half-Heusler titanium cobalt antimonide (F-43m, cubic), at 6 GPa by rev-vdW-DF2 → electron effective mass m* 2.14 m0
Mg2TiMnO6 (P4/mmm, tetragonal) by AM05 (remark: not the ground state) → net magnetization 0.30 μ_B/atom